Simulation summary

Co at the Σ27 (115)[1-10] symmetric tilt grain boundary in fcc Cu, replacing Cu, 3.01 solute atoms per nm²
functional: r2SCAN + Landauer transport
remark: this method missed its lab check on pure metals' clean boundaries; may depend on the cell's size; the solute hardly binds there; the solute's site lies off the boundary plane; the functionals differ widely on the added resistance; what a magnetic solute adds depends strongly on the functional; may not be converged; the boundary changed form in its last relaxation
specific resistance added to the clean boundary's: 0.066 fΩ m²
specific resistance: 0.188 fΩ m²
mean electron reflection probability: 17.5 %
Landauer conductance per area: 0.9321 ×10¹⁵ S/m²

bcc-Mo Σ11[11̄0](113) STGB with Si impurities, replacing Mo, 1.01 solute atoms per nm²
functional: r2SCAN + Landauer transport
remark: this method missed its lab check on pure metals' clean boundaries; may not be converged
specific resistance added to the clean boundary's: 0.022 fΩ m²
specific resistance: 0.879 fΩ m²
mean electron reflection probability: 51.7 %
Landauer conductance per area: 0.5884 ×10¹⁵ S/m²